Ba3V2Se8 (space group R-3m, no. 166) | HSE06 with spin–orbit coupling | ratio of electrical conductivity to relaxation time at 900 K without doping 0.0015 ×10¹⁸ per Ω m s
Ba2SiP2 (space group P21/c, no. 14) | r2SCAN with spin–orbit coupling (remark: The undoped crystal's own electrons and holes change the coefficient by 10 μV/K or more up to 10¹⁸ per cm³ at 600 K and up to 10¹⁹ at 900 K, and the second set's often at heavier doping and lower temperature too. Those values, of which some even have their sign reversed, hang on the gap, and on giving electrons and holes the same relaxation time. r2SCAN usually makes a gap too narrow. HSE06 gives these bands a gap of 0.80 eV) | intrinsic electrical conductivity in the most conductive direction divided by the relaxation time at 300 K 5.2e-05 ×10¹⁸ per Ω m s | intrinsic electrical conductivity in the most conductive direction divided by the relaxation time at 600 K 0.031 ×10¹⁸ per Ω m s | intrinsic electrical conductivity in the most conductive direction divided by the relaxation time at 900 K 0.36 ×10¹⁸ per Ω m s | electrical conductivity divided by relaxation time (undoped, second-best conducting axis, 300 K) 3.6e-05 ×10¹⁸ per Ω m s | electrical conductivity divided by relaxation time (undoped, second-best conducting axis, 600 K) 0.020 ×10¹⁸ per Ω m s | electrical conductivity divided by relaxation time (undoped, second-best conducting axis, 900 K) 0.20 ×10¹⁸ per Ω m s
O3-NaRhO2 (space group R-3m) | r2SCAN with spin–orbit coupling (remark: The undoped crystal's own electrons and holes change the coefficient by 10 μV/K or more up to 10¹⁸ per cm³ at 900 K, and the second set's often at heavier doping and lower temperature too. Those values hang on the gap, and on giving electrons and holes the same relaxation time. r2SCAN usually makes a gap too narrow. HSE06 gives these bands a gap of 3.22 eV; The holes are so heavy that they may hop rather than move in bands, which the calculation assumes) | intrinsic a-axis conductivity normalised by the relaxation time τ at 900 K 0.0011 ×10¹⁸ per Ω m s | conductivity-to-relaxation-time ratio (undoped, c direction, 900 K) 0.00064 ×10¹⁸ per Ω m s
InSbTe2 (space group R3m, no. 160) | r2SCAN with spin–orbit coupling (remark: The undoped crystal's own electrons and holes change the coefficient by 10 μV/K or more up to 10²⁰ per cm³ at 300 K, up to 10²⁰ at 600 K and up to 10²⁰ at 900 K, and the second set's often at heavier doping and lower temperature too. Those values hang on the overlap, and on giving electrons and holes the same relaxation time. r2SCAN can close a real gap. HSE06 gives these bands no gap) | intrinsic a-axis conductivity normalised by the relaxation time τ at 300 K 13 ×10¹⁸ per Ω m s | intrinsic a-axis conductivity normalised by the relaxation time τ at 600 K 19 ×10¹⁸ per Ω m s | intrinsic a-axis conductivity normalised by the relaxation time τ at 900 K 27 ×10¹⁸ per Ω m s | conductivity-to-relaxation-time ratio (undoped, c direction, 300 K) 17 ×10¹⁸ per Ω m s | conductivity-to-relaxation-time ratio (undoped, c direction, 600 K) 24 ×10¹⁸ per Ω m s | conductivity-to-relaxation-time ratio (undoped, c direction, 900 K) 36 ×10¹⁸ per Ω m s
YCuS2 (space group P212121, no. 19) | r2SCAN with spin–orbit coupling (remark: The undoped crystal's own electrons and holes change the coefficient by 10 μV/K or more up to 10¹⁸ per cm³ at 900 K, and the second set's often at heavier doping and lower temperature too. Those values hang on the gap, and on giving electrons and holes the same relaxation time. r2SCAN usually makes a gap too narrow. HSE06 gives these bands a gap of 2.10 eV) | ratio of electrical conductivity to relaxation time at 900 K without doping 0.0021 ×10¹⁸ per Ω m s
LuAuSi (space group P-6m2, no. 187) | HSE06 with spin–orbit coupling | intrinsic a-axis conductivity normalised by the relaxation time τ at 300 K 98 ×10¹⁸ per Ω m s | intrinsic a-axis conductivity normalised by the relaxation time τ at 600 K 100 ×10¹⁸ per Ω m s | intrinsic a-axis conductivity normalised by the relaxation time τ at 900 K 100 ×10¹⁸ per Ω m s | conductivity-to-relaxation-time ratio (undoped, c direction, 300 K) 59 ×10¹⁸ per Ω m s | conductivity-to-relaxation-time ratio (undoped, c direction, 600 K) 60 ×10¹⁸ per Ω m s | conductivity-to-relaxation-time ratio (undoped, c direction, 900 K) 62 ×10¹⁸ per Ω m s
hexagonal Ge2Sb2Te5 | r2SCAN with spin–orbit coupling (remark: The undoped crystal's own electrons and holes change the coefficient by 10 μV/K or more up to 10¹⁹ per cm³ at 300 K, up to 10²⁰ at 600 K and up to 10²⁰ at 900 K, and the second set's often at heavier doping and lower temperature too. Those values, of which some even have their sign reversed, hang on the gap, and on giving electrons and holes the same relaxation time. r2SCAN usually makes a gap too narrow. HSE06 gives these bands a gap of 0.09 eV) | ratio of electrical conductivity to relaxation time at 300 K without doping 2.4 ×10¹⁸ per Ω m s | ratio of electrical conductivity to relaxation time at 600 K without doping 8.9 ×10¹⁸ per Ω m s | ratio of electrical conductivity to relaxation time at 900 K without doping 15 ×10¹⁸ per Ω m s
Bi4In2S9 (space group P-3c1, no. 165) | HSE06 with spin–orbit coupling | ratio of electrical conductivity to relaxation time at 600 K without doping 0.00073 ×10¹⁸ per Ω m s | ratio of electrical conductivity to relaxation time at 900 K without doping 0.021 ×10¹⁸ per Ω m s
ZnInON (space group Pmc21, no. 26) | r2SCAN with spin–orbit coupling (remark: The undoped crystal's own electrons and holes change the coefficient by 10 μV/K or more up to 10¹⁸ per cm³ at 300 K, up to 10¹⁹ at 600 K and up to 10²⁰ at 900 K, and the second set's often at heavier doping and lower temperature too. Those values, of which some even have their sign reversed, hang on the gap, and on giving electrons and holes the same relaxation time. r2SCAN usually makes a gap too narrow. HSE06 gives these bands a gap of 1.10 eV) | conductivity-to-relaxation-time ratio (undoped, c direction, 300 K) 0.049 ×10¹⁸ per Ω m s | conductivity-to-relaxation-time ratio (undoped, c direction, 600 K) 0.68 ×10¹⁸ per Ω m s | conductivity-to-relaxation-time ratio (undoped, c direction, 900 K) 2.0 ×10¹⁸ per Ω m s
Ag2HgSiO4 (space group Fmm2, no. 42) | HSE06 with spin–orbit coupling | intrinsic a-axis conductivity normalised by the relaxation time τ at 600 K 0.00015 ×10¹⁸ per Ω m s | intrinsic a-axis conductivity normalised by the relaxation time τ at 900 K 0.010 ×10¹⁸ per Ω m s | undoped conductivity σ along lattice vector b divided by scattering time τ at 600 K 0.00028 ×10¹⁸ per Ω m s | undoped conductivity σ along lattice vector b divided by scattering time τ at 900 K 0.019 ×10¹⁸ per Ω m s | conductivity-to-relaxation-time ratio (undoped, c direction, 600 K) 0.00015 ×10¹⁸ per Ω m s | conductivity-to-relaxation-time ratio (undoped, c direction, 900 K) 0.0099 ×10¹⁸ per Ω m s
Sr4Sn4O11 (space group P1) | r2SCAN with spin–orbit coupling | intrinsic electrical conductivity in the most conductive direction divided by the relaxation time at 900 K 0.0016 ×10¹⁸ per Ω m s | electrical conductivity divided by relaxation time (undoped, second-best conducting axis, 900 K) 0.0013 ×10¹⁸ per Ω m s | undoped conductivity-to-relaxation-time ratio in the third most conductive principal direction at 900 K 0.00012 ×10¹⁸ per Ω m s
ZnInGaTe2Se2 (space group P1, no. 1) | HSE06 with spin–orbit coupling | intrinsic electrical conductivity in the most conductive direction divided by the relaxation time at 900 K 0.00011 ×10¹⁸ per Ω m s | electrical conductivity divided by relaxation time (undoped, second-best conducting axis, 900 K) 8.4e-05 ×10¹⁸ per Ω m s | undoped conductivity-to-relaxation-time ratio in the third most conductive principal direction at 900 K 5.4e-05 ×10¹⁸ per Ω m s
BiTeSe3 (space group P21/m, no. 11) | HSE06 with spin–orbit coupling | undoped conductivity-to-relaxation-time ratio in the third most conductive principal direction at 300 K 21 ×10¹⁸ per Ω m s | undoped conductivity-to-relaxation-time ratio in the third most conductive principal direction at 600 K 20 ×10¹⁸ per Ω m s | undoped conductivity-to-relaxation-time ratio in the third most conductive principal direction at 900 K 19 ×10¹⁸ per Ω m s
SrInAsO (space group P63mc, no. 186) | HSE06 with spin–orbit coupling | ratio of electrical conductivity to relaxation time at 900 K without doping 0.00015 ×10¹⁸ per Ω m s
Zn2Sn2Sb3P (space group C2, no. 5) | r2SCAN with spin–orbit coupling (remark: The undoped crystal's own electrons and holes change the coefficient by 10 μV/K or more up to 10¹⁹ per cm³ at 600 K and up to 10¹⁹ at 900 K, and the second set's often at heavier doping and lower temperature too. Those values, of which some even have their sign reversed, hang on the gap, and on giving electrons and holes the same relaxation time. r2SCAN usually makes a gap too narrow. HSE06 gives these bands a gap of 0.55 eV) | intrinsic electrical conductivity in the most conductive direction divided by the relaxation time at 300 K 0.022 ×10¹⁸ per Ω m s | intrinsic electrical conductivity in the most conductive direction divided by the relaxation time at 600 K 0.53 ×10¹⁸ per Ω m s | intrinsic electrical conductivity in the most conductive direction divided by the relaxation time at 900 K 2.0 ×10¹⁸ per Ω m s | electrical conductivity divided by relaxation time (undoped, second-best conducting axis, 300 K) 0.014 ×10¹⁸ per Ω m s | electrical conductivity divided by relaxation time (undoped, second-best conducting axis, 600 K) 0.35 ×10¹⁸ per Ω m s | electrical conductivity divided by relaxation time (undoped, second-best conducting axis, 900 K) 1.5 ×10¹⁸ per Ω m s
BiCuMo2O8 (space group P1, no. 1) | r2SCAN with spin–orbit coupling (remark: The undoped crystal's own electrons and holes change the coefficient by 10 μV/K or more up to 10¹⁸ per cm³ at 600 K and up to 10²⁰ at 900 K, and the second set's often at heavier doping and lower temperature too. Those values, of which some even have their sign reversed, hang on the gap, and on giving electrons and holes the same relaxation time. r2SCAN usually makes a gap too narrow. HSE06 gives these bands a gap of 1.65 eV; The holes are so heavy that they may hop rather than move in bands, which the calculation assumes) | ratio of electrical conductivity to relaxation time at 600 K without doping 0.0030 ×10¹⁸ per Ω m s | ratio of electrical conductivity to relaxation time at 900 K without doping 0.076 ×10¹⁸ per Ω m s